Calculated properties

Calculations on Zn on Si's site near the interface of amorphous SiO2 on amorphous InGaZnO4 (1.1 Å into the amorphous SiO2 from interface 1, at a site bonded to 4 O) with TASK (remark: one site in one model; one charge is only metastable; includes a wider rearrangement of the stack; involves a charge at which the stack's own anions bond to each other; not converged with the cell's size; the same calculation in HSE06 missed its lab check) yield a 0/-1 trap level above the valence band edge of amorphous InGaZnO4 of -0.18 eV.